Simulation summary

With DFT-HSE06, we obtain for Li on Hf's site in monoclinic HfO2 (space group P21/c) (net spin 1 μB at charge 0 and 0 μB at charge -1) (remark: the host also self-traps holes; from an extrapolated curve; such barriers missed their lab check, and real ones can be far lower) a classical hole-capture energy barrier from the crossing of the configuration-coordinate curves, initial charge -1 of 0.00 eV and a ΔE$_{b}$ for h⁺ capture (Marcus), initial charge state -1 of 0.00 eV.